Simulation summary

Within DFT-PBEsol, Ni₃Al [No. 221] (L12, pulled along [100], free to relax laterally and in shear) (remark: past the first instability in PBEsol) is found to have a distance between the Ni-Ni neighbours that the load stretches most (at 12.5% tensile strain) of 2.609 Å, a distance between the Ni-Ni neighbours that the load stretches most (at 15% tensile strain) of 2.637 Å, a distance between the Ni-Ni neighbours that the load stretches most (at 17.5% tensile strain) of 2.667 Å, a distance between the Ni-Ni neighbours that the load stretches most (at 20% tensile strain) of 2.698 Å, a distance between the Ni-Ni neighbours that the load stretches most (at 22.5% tensile strain) of 2.729 Å and a distance between the Ni-Ni neighbours that the load stretches most (at 25% tensile strain) of 2.761 Å.